{"formula": "InGaZnO₄ (IGZO)", "sg": "P2/m", "case": "S incorporated on the O sublattice, ordered cation arrangement, at the O site with 2 Ga and 2 Zn nearest neighbours, mean distance 2.03 Å, net magnetization 1 μB in charge state +1 and 0 μB in charge state 0, metastable structure in charge state 0", "xc": "DD-r2SCAN", "remark": "one charge is never the lowest (negative U); such values missed their lab check", "vertical emission energy if radiative (electron capture at charge +1) [eV]": 1.88, "vertical photoionization energy (electron release from charge 0) [eV]": 3.45, "vertical emission energy if radiative (hole capture at charge 0) [eV]": 0.63, "vertical photoionization energy (hole release from charge +1) [eV]": 2.20}